Computed values

| formula | symmetry | theory | formation energy [eV per atom] |
|---|---|---|---|
| SrBiPO6 | P312, trigonal | r²SCAN | -1.93 |
| strontium silver phosphide Sr2AgP | R-3m, rhombohedral | LAK | -0.82 |